HSE06 hybrid DFT predicts that a (11-20)-oriented surface of RbMgSbBr6 (#149) (3.5 Å thick layer) (remark: doubtful: the cell's symmetry or starting geometry may have kept it from a lower structure) has a γ_surf of 0.13 J/m2. HISS+SOC gives the (100) surface of BaIr2As2 (I4/mmm) (4.0 Å film) a calculated band gap E_g of 0.00 eV. DFT (PBEsol) gives Ba3Si2GeO9 (#166) an orientationally averaged effective hole mass (harmonic average) of 1.580 m_e, a G_H of 86.04 GPa, a modulus of elasticity (Hill average) of 213.8 GPa, an elastic constant C11 of 260.7 GPa, an elastic constant C12 of 90.01 GPa and an elastic constant C13 of 43.65 GPa. r2SCAN meta-GGA gives a (001)-oriented surface of Sc4FeTe (#15) (10.1 Å thick layer) a mean NN distance of 2.559 Å, a vertical distance between the film's topmost and bottommost nuclei of 8.972 Å and a minimum interatomic distance of 2.310 Å.